Computed values

Formula, Space group, Method, Result
C28H40NiO2P2, "P-1, no. 2", r2SCAN+rVV10, DOS effective mass m_d* of the conduction band 9.6 m_0; electron effective density of states (Nc) at 300 K 7.5e+20 per cm³; energy of the next conduction band above the lowest one 0.02 eV; density-of-states mass m_d* for holes 20 m_0; N_V (300 K) 2.2e+21 per cm³; splitting of the top two valence bands 0.19 eV
RbK2In3Br6, "C2/m, no. 12", r2SCAN+rVV10, DOS effective mass m_d* of the conduction band 0.45 m_0; electron effective density of states (Nc) at 300 K 7.6e+18 per cm³; energy of the next conduction band above the lowest one 0.44 eV; hole mass 7.5 m_0; density-of-states mass m_d* for holes 10 m_0; N_V (300 K) 8.3e+20 per cm³
Sr2MnZrS5, "Cmc21, no. 36", r2SCAN meta-GGA, DOS effective mass m_d* of the conduction band 1.2 m_0; electron effective density of states (Nc) at 300 K 3.3e+19 per cm³; separation between the lowest conduction band and the next one of the same spin 0.16 eV; hole mass 5.2 m_0; density-of-states mass m_d* for holes 6.5 m_0; N_V (300 K) 4.2e+20 per cm³
KBaB5O9, P21/c, r2SCAN meta-GGA, DOS effective mass m_d* of the conduction band 0.69 m_0; electron effective density of states (Nc) at 300 K 1.4e+19 per cm³; energy of the next conduction band above the lowest one 0.42 eV; hole mass 7.1 m_0; density-of-states mass m_d* for holes 6.8 m_0; N_V (300 K) 4.4e+20 per cm³
ordered Cs0.25K0.75Au, "R-3m, no. 166", r2SCAN meta-GGA, DOS effective mass m_d* of the conduction band 0.70 m_0; electron effective density of states (Nc) at 300 K 1.5e+19 per cm³; energy of the next conduction band above the lowest one 1.87 eV; hole mass 0.18 m_0; density-of-states mass m_d* for holes 0.17 m_0; N_V (300 K) 1.8e+18 per cm³
Ba2HgB2S6, C2/m, r2SCAN meta-GGA, DOS effective mass m_d* of the conduction band 1.3 m_0; electron effective density of states (Nc) at 300 K 3.8e+19 per cm³; energy of the next conduction band above the lowest one 1.66 eV; hole mass 0.66 m_0; density-of-states mass m_d* for holes 1.9 m_0; N_V (300 K) 6.5e+19 per cm³
La3YO6, "R-3, no. 148", r2SCAN meta-GGA, DOS effective mass m_d* of the conduction band 0.61 m_0; electron effective density of states (Nc) at 300 K 1.2e+19 per cm³; energy of the next conduction band above the lowest one 0.54 eV; hole mass 7.8 m_0; density-of-states mass m_d* for holes 17 m_0; N_V (300 K) 1.7e+21 per cm³
FrTaCl6, "C2/c, no. 15", r2SCAN+rVV10, DOS effective mass m_d* of the conduction band 4.7 m_0; electron effective density of states (Nc) at 300 K 2.6e+20 per cm³; energy of the next conduction band above the lowest one 0.00 eV; hole mass 8.4 m_0; density-of-states mass m_d* for holes 11 m_0; N_V (300 K) 9.6e+20 per cm³
LiBa2CoH6, "P-3m1, no. 164", r2SCAN meta-GGA, DOS effective mass m_d* of the conduction band 2.1 m_0; electron effective density of states (Nc) at 300 K 7.7e+19 per cm³; separation between the lowest conduction band and the next one of the same spin 0.12 eV; hole mass 0.40 m_0; density-of-states mass m_d* for holes 0.91 m_0; N_V (300 K) 2.2e+19 per cm³
Fe2OF3, "Imma, no. 74", r2SCAN+U, DOS effective mass m_d* of the conduction band 10 m_0; electron effective density of states (Nc) at 300 K 8e+20 per cm³; separation between the lowest conduction band and the next one of the same spin 0.02 eV; separation between the spin-up and spin-down conduction band minima 2.56 eV; hole mass 9.7 m_0; density-of-states mass m_d* for holes 16 m_0
Ba2Mg(OH)6, "P21/c, no. 14", r2SCAN meta-GGA, DOS effective mass m_d* of the conduction band 0.45 m_0; electron effective density of states (Nc) at 300 K 7.5e+18 per cm³; energy of the next conduction band above the lowest one 0.63 eV; hole mass 5.0 m_0; density-of-states mass m_d* for holes 8.1 m_0; N_V (300 K) 5.7e+20 per cm³
Th2N2Se, "P63/mmc, no. 194", r2SCAN meta-GGA, DOS effective mass m_d* of the conduction band 0.59 m_0; electron effective density of states (Nc) at 300 K 1.1e+19 per cm³; energy of the next conduction band above the lowest one 0.28 eV; hole mass 0.97 m_0; density-of-states mass m_d* for holes 2.4 m_0; N_V (300 K) 9.6e+19 per cm³
GdNpO4, "P4/mmm, no. 123", r2SCAN meta-GGA, DOS effective mass m_d* of the conduction band 2.7 m_0; electron effective density of states (Nc) at 300 K 1.1e+20 per cm³; separation between the lowest conduction band and the next one of the same spin 0.25 eV; separation between the spin-up and spin-down conduction band minima 0.90 eV; hole mass 4.4 m_0; density-of-states mass m_d* for holes 4.3 m_0
Mg2RuO4, P4122, r2SCAN meta-GGA, DOS effective mass m_d* of the conduction band 23 m_0; electron effective density of states (Nc) at 300 K 2.7e+21 per cm³; separation between the lowest conduction band and the next one of the same spin 0.00 eV; hole mass 6.7 m_0; density-of-states mass m_d* for holes 8.6 m_0; N_V (300 K) 6.3e+20 per cm³
NaLaOsO6, "P312, no. 149", r2SCAN meta-GGA, DOS effective mass m_d* of the conduction band 1.1 m_0; electron effective density of states (Nc) at 300 K 2.8e+19 per cm³; energy of the next conduction band above the lowest one 0.44 eV; hole mass 6.2 m_0; density-of-states mass m_d* for holes 17 m_0; N_V (300 K) 1.7e+21 per cm³
Tl2ThSnS4, P2/m, r2SCAN+rVV10, DOS effective mass m_d* of the conduction band 0.44 m_0; electron effective density of states (Nc) at 300 K 7.3e+18 per cm³; energy of the next conduction band above the lowest one 0.11 eV; hole mass 0.35 m_0; density-of-states mass m_d* for holes 0.45 m_0; N_V (300 K) 7.7e+18 per cm³